First-principles data

Within DFT (PBEsol), TiSiC2 (space group P63mc) (-1.5% biaxial strain in the (0001) plane) is found to have a hole mass (harmonic mean over directions) of 0.449 m_e, an energy relative to the unstrained cell of 6.189 meV/atom and a mean in-plane stress, positive in tension of -5.359 GPa. Within DFT-LDA, Sn2GeSi (space group P3m1) (+0.75% biaxial strain in the (0001) plane) (remark: without LO-TO splitting) is found to have a top optical phonon of 346 cm⁻¹. Li₅SbO (space group F-43m) was studied in DFT (PBEsol), where its mean electron mass equals 0.13 electron masses. B6P3AsSb2 (space group Pm) was studied in DFT (PBEsol), where its energy of formation equals 0.0 eV per atom.